Calculated properties

We ran HSE06 on PtGeO4 (space group Cmmm) and found that its calculated VBM–CBM gap is 1.2 eV.
When La8PtAu2 (space group C2/m) is calculated with r2SCAN, the V/N is 31 A^3/atom.
We ran r2SCAN on the Ru-Cu-Zn compound Ru2CuZn9 (space group P4/mmm) and found that its formation energy from the elements is -0.1 eV per atom.
When LaCu4Al (space group Cmmm) is calculated with r2SCAN, the mean Bader basin volume V_Bader of La is 21.2 Å3, the mean Bader basin volume V_Bader of Cu is 16.2 Å3 and the mean Bader basin volume V_Bader of Al is 11.4 Å3.
When potassium cadmium chloride (K4CdCl6) (space group R-3c) is calculated with r2SCAN+rVV10, the 3p orbital population per K atom (occupied states) is 6.0, the mean energy of the filled potassium 3p states measured from the valence band edge is -11.25 eV, the 4d orbital population per Cd atom (occupied states) is 10, the mean energy of the filled cadmium 4d states measured from the valence band edge is -6.32 eV, the 3p orbital population per Cl atom (occupied states) is 5.8 and the mean energy of the filled chlorine 3p states measured from the valence band edge is -0.97 eV.
When HfTaNb2 (space group P4/mmm) is calculated with r2SCAN, the C_abs/V of a small sphere in water (400–700 nm) is 18 μm²/μm³ and the C_abs/V of a small sphere in water (700–1350 nm) is 3.3 μm²/μm³.
When HfSe2S (space group P21/m) is calculated with r2SCAN+rVV10, the effective hole mass for density of states calculations is 2.8 m0, the VB effective density of states at room temperature is 1.2e+20 cm⁻³ and the E(VB) − E(VB−1) is 0.02 eV.
When the Nb-W-Au compound Nb14WAu (space group Cmmm) is calculated with r2SCAN, the CIE 1976 lightness is 83, the CIELAB a* is 1, the b* value is 5 and the CIELAB chroma C* is 6.